{"formula": "bixbyite In2O3", "sg": "Ia-3", "case": "Ir on In's site, charge +3, spin 3/2, on the In site with 6 O at a mean 2.18 Å, about S6 symmetry, nucleus: In with 6 O at 2.12 to 2.29 Å, 6.11 Å from the atom with the most spin, mean of 6 alike", "xc": "DD-PBE0 on HSE06 geometries", "remark": "the isotropic part lacks core polarization", "isotropic part of the ¹¹⁵In hyperfine interaction [MHz]": -2.84, "anisotropic ¹¹⁵In hyperfine interaction constant b (A∥ = a + 2b) [MHz]": 0.15}
{"formula": "C on O's site with added H near the interface of amorphous Al2O3 on amorphous InGa3Zn2O8", "case": "1.0 Å into the amorphous InGa3Zn2O8 from interface 1", "xc": "TASK", "remark": "one site in one model; one charge is only metastable; the passivant doesn't stay bonded at the defect; includes a wider rearrangement of the stack; an unsure charge correction; its depth differs with its charge; the same calculation in HSE06 missed its lab check", "defect level (+7/+6) above E_V of a-InGa₃Zn₂O₈ [eV]": 4.10}
{"formula": "orthorhombic RhSi", "sg": "Pnma, orthorhombic", "case": "S interstitial, most stable site, S next to 1 Si and 3 Rh, host Si displaced off the lattice sites, S taken from H2S with release of H2", "xc": "r2SCAN+rVV10 on rescaled r2SCAN geometries", "remark": "not checked against measurements", "E_sol (no ZPE) [eV]": 3.75, "solution energy including r2SCAN zero-point energy [eV]": 3.70}
{"formula": "MgO", "case": "O vacancy neighboring a Li dopant on a Mg site, charge 0, spin 1/2, about C4v symmetry, nucleus: Mg with 5 O at 2.04 to 2.12 Å, 3.12 Å from the atom with the most spin, mean of 4 alike", "xc": "HSE06", "²⁵Mg nuclear quadrupole coupling constant [MHz]": 6.74, "EFG asymmetry parameter η": 0.22, "local spin population from Voronoi analysis [electrons]": 0.130, "local s-channel spin population (PAW-sphere projection) [electrons]": 0.006, "p-orbital spin population in the atom's PAW sphere [electrons]": 0.007, "N_d↑ − N_d↓ in the atom's PAW sphere [electrons]": 0.003}
{"formula": "bare α-Al2O3(0001)", "case": "reaction SiH2Cl2 → SiH2Cl* + Cl* (dissociative adsorption), 1.37 nm² cell", "xc": "r2SCAN+rVV10", "remark": "charges from the smooth valence density", "net Bader charge on the gas-derived atoms at the transition state [e]": -0.06, "total atomic charge from Bader analysis of the atoms that came from the gas, products adsorbed [e]": -0.04}
{"formula": "α-quartz SiO2", "sg": "P3221", "case": "Al on Si's site next to interstitial Na, charge +1, spin 1/2, about C1 symmetry, nucleus: Na with 6 O at 2.18 to 2.55 Å, part of the defect, 3.45 Å from the atom with the most spin", "xc": "PBEsol on HSE06 geometries", "remark": "HSE06, which gave the structure, may spread the hole too far; the isotropic part lacks core polarization", "isotropic ²³Na HFCC [MHz]": -0.14, "b(²³Na) [A∥ = a + 2b] [MHz]": 0.29}
{"formula": "surface reaction HCOOH(ads) + F(ads) → HCOO(ads) + HF(ads) on Ir(211) bearing 12.8 preadsorbed F per nm²", "case": "1.09 nm² cell", "xc": "harmonic transition-state theory on RPBE//rev-vdW-DF2", "remark": "the layer rearranges into a higher form than its reference, and a lower one may exist", "lg(k_f/s⁻¹) at 200 °C, site-normalised, unit coverages": -3.7, "lg(k_f/s⁻¹) at 300 °C, site-normalised, unit coverages": -0.8, "lg(k_f/s⁻¹) at 400 °C, site-normalised, unit coverages": 1.3}
{"formula": "O-vacancy defect near the interface between HfO₂ and Ge(001)", "case": "1.2 Å into the amorphous HfO2 from interface 1, the upper (001) face of Ge against HfO2, at a site bonded to 1 Ge + 1 Hf, Fermi level at the VBM of Ge, against O2 molecules", "xc": "HSE06", "remark": "one site in one model; not converged with the cell's size; not checked against measurements", "formation energy (q = +1) [eV]": 2.40}
{"formula": "gaseous Ir(PMe3)", "case": "name: (trimethylphosphine)iridium", "xc": "binary-encounter-Bethe (BEB) theory on G0W0 levels//ωB97X-D3(BJ)", "remark": "not checked against measurements", "peak electron-impact TICS [Å²]": 24.0, "electron ionization (EI) cross-section peak energy [eV]": 64}
{"formula": "GaN (wurtzite), Li content 12.5% and P content 12.5% of cation sites", "case": "stress-free, one quasi-random Ga36Li6P6N48 cell, uniform polarization reversal through the layered hexagonal structure", "xc": "PBEsol", "remark": "not checked against measurements", "ferroelectric switching barrier [meV per formula unit]": 335.2, "energy of the polarization-reversed state with respect to the starting state, for a fixed dopant arrangement [meV per formula unit]": 21.0}
{"formula": "cubic Sc₂O₃", "sg": "Ia3̄, cubic", "case": "Zn interstitial migration, path: the lowest for long-range travel, charge +2", "xc": "PBEsol", "remark": "not checked against measurements", "lowest principal value of the elastic dipole difference, saddle point minus orientation-averaged ground state (positive = expansive) [eV]": -1.5, "intermediate principal value of the saddle-point elastic dipole tensor relative to the orientation-averaged ground state (positive = expansive) [eV]": 8.4, "largest eigenvalue of ΔP_ij = P_ij(saddle) − ⟨P_ij(ground state)⟩ averaged over orientations (positive for lattice expansion) [eV]": 10.1}
{"formula": "hydroxyl-terminated monoclinic HfO₂(1̄11) with 2.3 terminal and 2.3 bridged OH per nm²", "case": "band of the skeletal bend at C bonded to Mo and O (mixed with the skeletal bend at Mo bonded to five C and O; skeletal bend at O bonded to C and Hf; the highest in wavenumber of 4 such; 2 modes per cell) at the reacting site after the step Mo(CO)6 → Mo(CO)5* + CO, 1.3 nm² cell", "xc": "rev-vdW-DF2", "remark": "such values missed their lab check in r2SCAN+rVV10; the product may have lower forms", "ω_harm (intensity-weighted mean) [cm^-1]": 529}
{"formula": "a single Co adatom on Ag(111) under 1.5% of biaxial tension", "xc": "r2SCAN+rVV10", "minimum adatom–Ag distance at the TS of the lowest-barrier hop [Å]": 2.50, "elevation above the unadsorbed surface's outermost atom at the activated state of the easiest hop [Å]": 1.82, "Bader charge at the transition state for the most favourable hop [e]": 0.20, "size of the adatom's Hirshfeld spin moment at the activated state of the easiest hop [μ_B]": 2.16}
{"formula": "SiMe3Cl adsorbed on bare diamond(100), with symmetric dimers (2×1)", "case": "coverage 0.99 per nm², reacted: split into SiC2H6Cl (on C) and CH3 (on C), 1 Si-C bond opened", "xc": "HSE06-D3//r2SCAN+rVV10", "remark": "the same calculation in r2SCAN+rVV10 missed its lab check; other products may be lower", "reactive chemisorption energy, gas-phase reference (negative = exothermic) [eV]": -3.38}
{"formula": "amorphous indium gallium zinc oxide with an atomic ratio of In:Ga:Zn = 3:2:1", "case": "O atom (bonded to 2 In and 1 Ga; 3.01 Å from the defect) at interstitial H (charge +1; as a hydroxyl; nearest metals Ga at 2.4 Å, In at 2.5 Å, In at 2.8 Å, In at 2.9 Å and In at 3.0 Å)", "xc": "LAK on r2SCAN geometries", "remark": "such values missed their lab check; a learned potential made the glass", "nuclear quadrupole coupling constant C_Q of ¹⁷O [MHz]": 4.36}
{"formula": "parallel bilayer of Bi2Te3 in AbCaB CaBcA stacking", "case": "sites lettered from the bottom, anions in capitals", "xc": "rev-vdW-DF2", "remark": "not checked against measurements", "theoretical electronic band gap [eV]": 0.58}
{"formula": "Mo", "sg": "Im3̄m, cubic", "case": "ordered alloy with palladium at a site fraction x = 1/16 on the molybdenum sublattice, neutral Mo15Pd cell of symmetry Pm-3m, in tension along [100], other stresses relaxed", "xc": "r2SCAN", "length of the most stretched Mo–Mo bond at 11.2% tensile strain [Å]": 3.619, "length of the most stretched Mo–Mo bond at 12.5% tensile strain [Å]": 3.670, "length of the most stretched Mo–Mo bond at 15% tensile strain [Å]": 3.770}
{"formula": "*SiH₃N(CH₃)₂ decomposition to *N(CH₃)₂ + *SiH₃ over the Ni/Si-terminated (010) facet of NiSi (lattice constants b < a < c)", "xc": "rev-vdW-DF2", "breaking N-Si bond distance at the TS [Å]": 3.06, "ν_imag of the transition state (magnitude, slab frozen) [cm^-1]": 153, "Bader charge on the adsorbate in the transition state (net) [e]": -0.70, "ZPE difference between transition state and initial state [eV]": -0.05}
{"formula": "the gas-phase reaction Ru(C2H5)Cp(CO)2 + Si(NH2)4 → Ru(C2H5)(NH2)(CO)2 + Si(NH2)3(cyclo[CHCHCHCHCH])", "case": "second reactant: a molecular model of an amino group; surface modeled: silicon nitride", "xc": "transition-state theory with Eckart tunneling on r2SCAN-D4//ωB97X-D3(BJ)", "remark": "not checked against measurements; in ωB97M-V at 300 °C it's limited by the products' separation, so only an upper bound; another of the model's groups binds in the highest saddle, which may lie too low", "log10 rate constant (cm3 molecule-1 s-1, 100 °C, high-P limit)": -40.0, "log10 rate constant (cm3 molecule-1 s-1, 200 °C, high-P limit)": -33.1, "log10 rate constant (cm3 molecule-1 s-1, 300 °C, high-P limit)": -29.3, "log10 rate constant (cm3 molecule-1 s-1, 400 °C, high-P limit)": -27.3}
{"formula": "the aqueous cleavage of the Ge-O bond of GeH2(GeH3)-OH (a cluster model of germanium) by HF", "case": "3 further explicit waters, etchant at 1 mol/L, associative path", "xc": "LC-ωPBE-D3(BJ)/SMD//B3LYP-D4", "remark": "this method missed its lab check", "ΔG(separated reactants → product complex) at 25 °C [kJ/mol]": 15.8}
{"formula": "Co substituted on the Al site at the Al₃Sc (L1₂) Σ3 (112)[11̄0] symmetric tilt boundary", "case": "1.22 solute atoms per nm²", "xc": "PBEsol", "remark": "the functionals differ on the solute's moment", "m_Co, magnetic moment of the Co solute [μ_B]": 0.00}
{"formula": "vacuum-separated ZrO₂ (1̄11) slab containing 6 cation layers and constructed from the monoclinic structure (space group P21/c)", "case": "bare, doped with 2 Dy for Zr and 1 O vacancy per 44 Å² cell, dopants in the outermost cation layer", "xc": "r2SCAN+rVV10", "remark": "not checked against measurements", "average ECN of Dy": 5.4, "average bond length d_avg at the Dy site [Å]": 2.253, "average net Bader charge per Dy atom [e]": 2.11, "d_min(Dy–Dy) [Å]": 3.51, "minimum Dy–oxygen vacancy separation [Å]": 2.15, "change in bond vectors far from the dopant atoms (mean) [Å]": 0.00}
{"formula": "Ru(0001) with no preadsorbed species", "case": "loss peak (mostly the antisymmetric C-H stretch of CH3 bonded to C) in the infrared difference spectrum (after less before, reacting groups only, field normal to the surface, 20 cm-1 line width) of the step Et* → CH2=CH2* + H* (earlier: Et is adsorbed alone), 1.0 nm² cell", "xc": "r2SCAN+rVV10", "remark": "not checked against measurements; the product may have lower forms", "magnitude of the negative IR difference peak per cell, as the intensity of one line of equal height [km/mol]": 4.8}
{"formula": "Si", "case": "substitutional Te neighboring substitutional Sn, net spin 1 μB at charge +1 and 0 μB at charge 0", "xc": "HISS + one-dimensional multiphonon theory with HSE06 coupling", "remark": "depends on the cell's size; other routes probably dominate; such values missed their lab check badly, and real capture can be far faster", "σ_n(T = 300 K) for direct multiphonon capture of an electron at a defect of charge +1 [cm²]": 5e-15}
{"formula": "an extra O atom in amorphous Ru80P20", "case": "mean over cells, without zero-point energy", "xc": "RPBE on rescaled r2SCAN geometries", "remark": "not checked against measurements; a most stable site has a host atom moved to another place, and a lower one may have been missed; for H in metallic glasses such barriers are mostly above the measured ones; a learned potential made the glass", "diffusion barrier [eV]": 1.33}
{"formula": "O-Hf2 dangling bond near the amorphous-HfO₂/monolayer-MoS₂ heterointerface", "case": "1.2 Å into the amorphous HfO2 from interface 1, total charge 0, reaction: O-H → bare O + H on a nearby anion", "xc": "r2SCAN+rVV10", "remark": "one path at one site in one model; the products have a lower arrangement; not checked against measurements", "barrier height for the reverse reaction [eV]": 0.28, "total-energy change from initial to final state [eV]": 0.52}
{"formula": "intermediate of the gas-phase ligand exchange Ti(N(CH3)2)2Cl2 + AlH3 → TiH(N(CH3)2)2Cl + AlH2Cl", "case": "singlet, with both the old and the new bonds", "xc": "ωB97X-D3(BJ)", "entropy change from the isolated reactants at 298 K and 1 bar [J/(mol K)]": -163.1, "titanium–aluminum interatomic distance for the additional bond joining the reactants [Å]": 2.95, "bond order (Mayer) of the additional Ti···Al bonding interaction between the reactants": 0.20, "Σq_Hirshfeld (atoms of reactant 1) [e]": 0.11}
{"formula": "zinc-blende GaP", "sg": "F-43m", "case": "Ti on Ga's site, charge -1, spin 1, about Td symmetry, nucleus: Ti with 4 P at 2.45 Å, part of the defect and with the most spin", "xc": "PBEsol on HSE06 geometries", "remark": "transition-metal guests' couplings missed their lab check; the orbital term is left out, and may be large", "⁴⁷Ti anisotropic hyperfine coupling b (A∥ = a + 2b) [MHz]": 0.00}
{"formula": "hexagonal NbB₂", "sg": "P6/mmm, hexagonal", "case": "vacancy-mediated Re diffusion, on Nb's site, paired with a vacancy of Nb", "xc": "r2SCAN", "rhenium Bader net charge in the minimum-energy state [e]": 0.59, "μ(Re) in the lowest-energy state [μ_B]": 0, "defect relaxation volume in the ground state [Å3]": -6.3, "shortest Re-B distance in the lowest-energy state [Å]": 2.25}
{"formula": "interstitial Fe near the Si₄O₅N₂/Si(001) interface", "case": "0.2 Å into the Si from interface 2, bonded to 1 N + 4 Si at charge +2, bonded to 1 N + 5 Si at charge -1", "xc": "r2SCAN", "remark": "one site in one model; one charge is only metastable; includes a wider rearrangement of the stack; not converged with the cell's size", "ε(+2/+1) − E_VBM, Si [eV]": -0.92, "ε(0/-1) − E_VBM, Si [eV]": 1.11}
{"formula": "interstitial F in non-crystalline Ga-Zn oxide of metal ratio Ga:Zn = 2:1", "xc": "DD-PBE0", "remark": "a learned potential made the glass; not checked against measurements; a lower hop is often missed; one hop doesn't show how mobile it is", "SD of the lowest hop barrier over sites, F hopping at charge -1 [eV]": 0.37}
{"formula": "amorphous InGaZnO₄ with an amorphous SiO₂ overlayer (model #2)", "case": "Ga atom (bonded to 3 O at 1.82 to 1.96 Å and 1 N at 1.91 Å; bonded to the added N; 4.1 Å into the amorphous InGaZnO4 from the interface) at an O vacancy with added N (charge +1; 2.2 Å into the amorphous InGaZnO4 from the interface) in a stack", "xc": "HSE06 ΔSCF", "remark": "atoms' shifts narrowly missed their lab check; one small model of the interface; includes a wider rearrangement of the stack; atoms move off their sites", "ΔBE(Ga 2p) vs. the interior mean of defect-free amorphous InGaZnO₄ [eV]": 0.37}